TiCu2Au in Pmmn | r²SCAN | G 57 GPa | Young's modulus 154 GPa
Na$_{2}$Ni$_{3}$Cl$_{8}$ in #166 | r2SCAN+U | G 15 GPa | Young's modulus 40 GPa